{"compound": "bare monoclinic HfO2(001)", "system": "surface Hf atom (bonded to 6 O, and to O of the adsorbate; 1.1 Å below the adsorbate-free surface's top heavy atom) beside intact adsorbed N2O, coverage 0.95 per nm²", "method": "HSE06 ΔSCF on r2SCAN+rVV10 geometries", "remark": "its lab check passed, but had no case like this; the surface is metastable, as it has a lower form; its calibration, in a metal, may not carry over; less sure for a transition metal in a compound", "Hf 4f7/2 binding energy (referenced to the vacuum level of the adsorbate-free surface, calibrated to one measured line) [eV]": 22.30}